Calculated properties

We ran HSE06 on neutral Va_Pd (next to 4 Cu, 4 Pd and 4 Sn) in Sn₂Cu₃Pd₄ in C2/m (36-atom supercell, referenced to the pure elements) (remark: doubtful: it includes the strain energy of another functional's geometry) and found that its formation energy is 1.50 eV.
We ran PET-OMAD-S (machine-learned potential) on Al₆CuPt in Pmmm and found that its E_f is -0.29 eV atom⁻¹.
We ran LDA on Cs2InBiI6 in R3 (remark: doubtful) and found that its atomic volume is 44.8 Å³/atom.
When a (101̄0)-oriented surface of pentacopper silicide in P6̄2m (3.8 Å thick layer) is calculated with HSE06 (remark: doubtful: it includes the strain energy of another functional's geometry), the surface energy is 1.40 J/m2.